Simulation summary

Crystal	Case	Method	Remark	Result
amorphous InGaZnO₄ (a-InGaZnO₄)	Ga atom (bonded to 4 O; 3.40 Å from the defect) at an O vacancy (charge +2; the missing O was bonded to 1 In, 1 Ga and 1 Zn; nearest metals In at 1.7 Å, Zn at 2.1 Å, Zn at 3.0 Å, Ga at 3.1 Å and Ga at 3.4 Å)	HSE06 on r2SCAN geometries	such values missed their lab check; a learned potential made the glass; includes a lasting rearrangement of the glass	quadrupole coupling C_Q of ⁷¹Ga -14.8 MHz
amorphous Ga₂O₃ (a-Ga₂O₃)	Ga atom (bonded to 4 O at 1.81 to 1.87 Å) (the lower in coupling of 2 such), pristine structure from quench run 1	LAK on r2SCAN geometries	such values missed their lab check; a learned potential made the glass	quadrupole coupling C_Q of ⁷¹Ga -17.2 MHz
amorphous 1:3:2 indium-gallium-zinc oxide	Ga atom (bonded to 4 O; 3.83 Å from the defect) at interstitial H (charge -1; as H on metal; nearest metals Ga at 1.6 Å, Ga at 2.5 Å, Zn at 2.8 Å, Zn at 2.9 Å and Zn at 3.4 Å)	DFT (r2SCAN)	such values missed their lab check; a learned potential made the glass; usually not the lowest form at this charge; includes a lasting rearrangement of the glass	quadrupole coupling C_Q of ⁷¹Ga -12.1 MHz; field-gradient asymmetry η 0.72
amorphous 4:1:1 indium-gallium-zinc oxide	Ga atom (bonded to 4 O; to 5 O without the defect; 2.18 Å from the defect) at an O vacancy holding one H (charge +1; as H on metal; the missing O was bonded to 3 In and 1 Ga; nearest metals In at 2.1 Å, Ga at 2.2 Å, In at 2.3 Å, In at 2.7 Å and Zn at 3.0 Å)	HSE06 on r2SCAN geometries	such values missed their lab check; a learned potential made the glass	quadrupole coupling C_Q of ⁷¹Ga 34.3 MHz